Computed values

orthorhombic Be1 S2 Zn1(010) slab (Pmc2_1), d_slab = 18.8 Å
functional: r2SCAN
γ_surf: 0.60 J m⁻²

Al4N3P (Cmc21), neutral H interstitial, 48-atom cell
functional: r2SCAN
total spin moment per cell: 1 μ_B
maximum site-projected spin moment: 0.230 μ_B

CdS (P63mc), neutral S vacancy (site 1 of 2), 32-atom cell
functional: r2SCAN
average nearest-neighbor outward relaxation at the defect site: -0.324 Å
largest atomic shift in the host crystal: 0.691 Å

tetragonal Mo1 V2(110) slab (I4/mmm), d_slab = 12.8 Å
functional: HSE06
WF: 4.84 eV